Computed values

Compound  Symmetry  Method  Result
Cu1 Nd1 O8 W2  P-1  r2SCAN shifted to the HSE06 gap  589 nm refractive index for polarization 11° off the c-axis 2.11; refractive index for 589 nm light polarised at an angle of 16° to the a-axis 2.32; index of refraction at 589 nm along a principal axis tilted 29° from b 2.46
RbCaBrCl2  P4/mmm  r2SCAN+rVV10 shifted to the HSE06 gap  n⊥c (λ = 589 nm) 1.67; index of refraction along c at a wavelength of 589 nm 1.68
Ni1 Pd1 Sb2 Sc2  Pm  r2SCAN shifted to the HSE06 gap with spin–orbit coupling  589 nm refractive index for polarization 28° off the c-axis 4.60; refractive index for 589 nm light polarised at an angle of 18° to the a-axis 4.64; b-axis refractive index at 589 nm 4.65
As2 Ba6 Bi1 P1  P2_1/c  r2SCAN+rVV10 shifted to the HSE06 gap  refractive index for 589 nm light polarised at an angle of 11° to the a-axis 3.64; 589 nm refractive index for polarization 22° off the c-axis 3.76; b-axis refractive index at 589 nm 3.78
Na1 Sc1 Te4  P4/nbm  r2SCAN+rVV10 shifted to the HSE06 gap  n⊥c (λ = 589 nm) 5.29; index of refraction along c at a wavelength of 589 nm 2.84
Cl1 F1 H1 Rb1  Ima2  r2SCAN shifted to the HSE06 gap  na(589 nm) 1.49; b-axis refractive index at 589 nm 1.52; index of refraction along c at a wavelength of 589 nm 1.53
Cs3 Np1 Sc2 Te6  C2/m  r2SCAN+rVV10 shifted to the HSE06 gap  index of refraction at 589 nm for light polarized perpendicular to the ab-plane 2.72; refractive index for 589 nm light polarised at an angle of 9° to the a-axis 3.17; index of refraction at 589 nm along a principal axis tilted 9° from b 3.37
NaSr3TaO6  R-3c  r2SCAN shifted to the HSE06 gap  n⊥c (λ = 589 nm) 1.92; index of refraction along c at a wavelength of 589 nm 1.91